Computed values

## Ba2SrTi3O9 (Pmm2), neutral missing Ba atom, supercell of 30 atoms
HSE results
calculated largest energy gap near the Fermi level: 2.365 eV
calculated ε(lowest unoccupied) − ε(highest occupied): 0.243 eV
maximum site-projected spin moment: 0.417 μ_B

## tetragonal lanthanum oxide chloride (P4/nmm), (100) facet, slab thickness = 8.3 Å
SevenNet-l3i5+D3(BJ) (machine-learned potential) results
E_surf: 0.82 J m⁻²

## Ba2Sn (Pnma), (010) facet, slab thickness = 11.4 Å
GGA-PBE results
E_surf: 0.44 J m⁻²

## NaCl-type sodium bromide, substitutional Pb impurity at the Na site, 1 in every 16 substituted
r²SCAN results
calculated largest energy gap near the Fermi level: 4.415 eV
calculated ε(lowest unoccupied) − ε(highest occupied): 0.000 eV
experiment: undoped NaBr (NaCl structure, Fm-3m): band gap 7.5 eV

## CrAu7 (Fm-3m), neutral Au-on-Cr antisite defect, 32-atom cell, Cr-rich growth conditions
MACE-MPA-0 (machine-learned potential) results
formation energy E_f: -0.62 eV

## In5P2As2Sb (Imm2), (100) surface, 6.6 Å film
PBE+D3(BJ) results
E_surf: 0.69 J m⁻²

## Ni3Sn4 (C2/m), (110) facet, slab thickness = 7.6 Å
r²SCAN results
WF: 4.61 eV

## low cristobalite (silicon(IV) oxide), (001) facet, slab thickness = 7.0 Å
MACE-MPA-0 (machine-learned potential) results
E_surf: 1.91 J m⁻²
experiment: SiO2 (amorphous): mean surface energy 0.259 J/m² (296 K, surface in air, HF solution calorimetry)

## GeSiO4 (P21), (100) surface, 4.3 Å film
GGA-PBEsol results
E_surf: 0.46 J m⁻²

## InAl3O6 (R3)
PBE+D3(BJ) results
calculated largest energy gap near the Fermi level: 3.520 eV
calculated ε(lowest unoccupied) − ε(highest occupied): 3.520 eV

## NbBiCl (P3m1), free-standing 2D crystal, layer number N = 1
PBE+D3(BJ) results
average nearest-neighbor distance ⟨d_NN⟩: 2.702 Å
thickness between the outermost atoms: 4.118 Å
cell length a: 3.240 Å

## NaAlSi (P4/nmm), neutral Na-on-Al antisite defect, 24-atom supercell, elemental reference states
BLYP results
formation energy E_f: 1.21 eV

## BeZnSe2 (P3m1), (11-20) facet, slab thickness = 5.8 Å
GGA-PBE results
E_surf: 0.29 J m⁻²

## NbIr3, (111) surface slab, ~9 Å thick, outermost Ir replaced by Co
GGA-PBE results
WF: 4.51 eV

## BaSi2 (P6/mmm), (11-20) surface, 4.1 Å film
GGA-PBE results
remark: doubtful: it includes the strain energy of another functional's geometry
E_surf: 0.47 J m⁻²

## Pd5Au3 (I4/mmm)
GGA-PBEsol results
ρ_calc: 15.13 g/cm^3
average nearest-neighbor distance ⟨d_NN⟩: 2.785 Å
cell length a: 5.571 Å
cell length c: 7.943 Å
avg. distance from Au to its 12 NNs: 2.793 Å
avg. distance from Pd to its 12 NNs: 2.793 Å

## kesterite-type copper nickel tin selenide, substitutional Ga impurity at the Sn site, 1 in every 4 substituted
GGA-PBEsol results
cell length a: 5.507 Å
cell length c: 11.15 Å
average of the 4 shortest interatomic distances from the doping site: 2.444 Å
lattice volume change on a per-atom basis: -1.567 %

## rhombohedral elemental bismuth (R-3m), (11-20) facet, slab thickness = 13.8 Å
GGA-PBE results
E_surf: 0.37 J m⁻²
experiment: Bi (phase not stated): mean surface energy 0.5 J/m² (513 K)

## Sb2STe2 (R3m), neutral missing Sb atom (3-fold site), 35-atom supercell, elemental reference states
PBE+D3(BJ) results
formation energy E_f: 1.68 eV

## TiGe2O6 (C2), (001) facet, slab thickness = 5.8 Å
PBEsol+U results
CBM depth below vacuum: 4.75 eV

## Hf5S2Se8 (P3m1), substitutional Sb impurity at the Se site (site 2 of 8), 12.5% Sb-doped
LDA (VWN) results
remark: doubtful
net magnetic moment of the simulation cell (spin only): 0.000 μ_B
maximum site-projected spin moment: 0.000 μ_B

## W2Mo2S3Se5 (P3m1), neutral W-on-Mo antisite defect (next to 3 S and 3 Se), 36-atom supercell, elemental reference states
rev-vdW-DF2 results
remark: doubtful: it includes the strain energy of another functional's geometry
formation energy E_f: 0.24 eV

## Sn2GeSi (R3m)
GGA-PBEsol results
cell length a: 4.246 Å
cell length c: 21.32 Å
ρ_calc: 5.060 g/cm^3
average nearest-neighbor distance ⟨d_NN⟩: 2.578 Å
minimum interatomic distance excluding H atoms: 2.543 Å

## CdMgSSe (Pmm2)
LDA results
calculated largest energy gap near the Fermi level: 1.322 eV
calculated ε(lowest unoccupied) − ε(highest occupied): 1.322 eV